{"formula": "Ta3TiMn8Ga4", "sg": "Pm-3m", "case": "at the lattice parameters of Ta3TiMn8Al4", "xc": "DFT-r2SCAN", "remark": "doubtful: a control may not isolate what it is meant to, or may not be quite as described", "density of states within about 0.4 eV of the Fermi energy [states/eV per atom]": 0.631, "spin polarization around the Fermi energy [%]": 6.43, "largest on-site spin moment [μ_B]": 2.795}
{"formula": "Ca2CrRh3", "sg": "R-3m", "xc": "DFT-PBEsol", "density of states within about 0.4 eV of the Fermi energy [states/eV per atom]": 0.765, "largest on-site spin moment [μ_B]": 2.207}